First-principles data

| Compound | Case | Functional | Remark | Reactive adsorption energy from the gas (negative if exothermic) [eV] |
|---|---|---|---|---|
| HCOOH on clean α-Al<sub>2</sub>O<sub>3</sub>(0001) | coverage 0.73 per nm², reacted: split into CHO2 (on Al) and H (on O), 1 O-H bond opened | ωB97M-V//r2SCAN+rVV10 | other products may be lower | -2.30 |
| HCl on a (2×2)-O overlayer at hcp hollows on Ru(0001), θ_O = 1/4 ML | coverage 0.99 per nm², reacted: split into Cl (on Ru) and H (on Ru), 1 Cl-H bond opened | RPBE | not checked against measurements; other products may be lower | -0.87 |
| AlEt3 adsorbed on bare TiN(111), ending in Ti | coverage 1.08 per nm², reacted: split into AlC2H5 (on Ti), C2H2 (on Ti), 4 × H (on Ti) and C2H4 (on Ti), 2 Al-C and 4 C-H bonds opened | vdW-DF2 | the same calculation in r2SCAN+rVV10 missed its lab check; counts from the monomer, though the vapour can be largely dimers; other products may be lower | -7.40 |
| SiCl4 adsorbed on amorphous HfO2 with 6.7 F per nm² | coverage 0.84 per nm², reacted: split into SiCl3 (on O) and Cl (on Hf), 1 Si-Cl bond opened | r2SCAN+rVV10 | not checked against measurements; one small patch, and a learned potential made the glass; the surface is metastable, as it has a lower form; other products may be lower | -1.38 |
| HCl on hydroxylated bixbyite In<sub>2</sub>O<sub>3</sub>(111) with 3.4 bridging OH per nm² | coverage 0.56 per nm², reacted: split into Cl (on In) and H (on O), 1 Cl-H bond opened | ωB97M-V//r2SCAN+rVV10 | not checked against measurements; other products may be lower | -1.97 |
| O2 adsorbed on bare NiSi(010), in the setting Pnma, whose b is the shortest axis | coverage 0.89 per nm², reacted: split into 2 × O (on Si), 1 O-O bond opened | vdW-DF2 | not checked against measurements; the product may have another structure in this method; the thin slab distorts; the surface is metastable, as it has a lower form; other products may be lower | -7.59 |
| benzaldehyde adsorbed on amorphous Si3N4 with 4.3 NH2 and 4.3 NH per nm² | coverage 0.86 per nm², reacted: its O on 1 Si, 1 of its C on 1 N, inserted into a surface bond, and in the surface 1 Si-N bond opened and 1 Si-N bond formed | RPBE-D3//r2SCAN+rVV10 | not checked against measurements; one small patch, and a learned potential made the glass; the surface is metastable, as it has a lower form; other products may be lower | -1.08 |
| SiMe3Cl adsorbed on hydroxylated β-Ga2O3(010), with 5.8 terminal OH and 5.8 bridging OH per nm² | coverage 0.73 per nm², reacted: split into SiC3H9 (on O) and Cl (on Ga), 1 Si-Cl bond opened | RPBE-D3//r2SCAN+rVV10 | not checked against measurements; other products may be lower | -1.47 |